Calculated properties

Within r2SCAN on HSE06 geometries, Ba substituting for Hf neighboring Nb substituting for Hf in monoclinic HfO₂ (charge -2, spin 1/2, about C1 symmetry, nucleus: Hf with 7 O at 2.05 to 2.23 Å, 3.37 Å from the atom with the most spin) (remark: hardly checked against measurements for such a metal; the isotropic part lacks core polarization) is found to have an isotropic hyperfine coupling constant of ¹⁷⁷Hf of 16.1 MHz and a ¹⁷⁷Hf anisotropic hyperfine parameter b (A∥ = a + 2b) of 0.26 MHz.